Computed values

We ran CCSD(T)//ωB97X-D3(BJ) on Cl-atom loss on electron ionization of gaseous YCl3(NH3) (products: YCl2(NH3)⁺ + Cl + 2 e⁻) (remark: not checked against measurements) and found that its thermodynamic threshold energy at 0 K is 11.31 eV.

We ran PBE0-D3(BJ)//ωB97X-D3(BJ) on the dissociative attachment process e + TaO2Cl → O⁻ + TaOCl in the gas phase (remark: not checked against measurements; a ground state's spin is unsure; lacks the spin-orbit correction) and found that its thermodynamic threshold energy at 0 K is 5.48 eV.

We ran DD-r2SCAN on Al on Si's site next to B on Si's site in diamond cubic Si (Fd-3m) (in its lowest form at each charge) and found that its relaxation volume ΔV_rel of the 0 charge state is -11.0 Å³, its biaxial strain coefficient of the formation energy, (001) plane, tensile strain positive, charge state q = 0 is 86 meV/%, its strain sensitivity of the defect formation energy under [110] uniaxial tensile stress, signed minimum over orientations (q = 0) is -2 meV/% and its strain derivative of the defect formation energy for uniaxial stress along [110] (tensile strain positive), charge state 0, maximum over defect orientations is 83 meV/%.

We ran optB88-vdW//rev-vdW-DF2 on RhSi (101) (Pnma) (outer planes as cut: Rh2/Si/Si/Si at depths of 0.0/0.2/0.7/1.8 Å, axes: 5.6 × 3.1 × 6.4 Å) (remark: not checked against measurements) and found that its electron work function is 4.78 eV.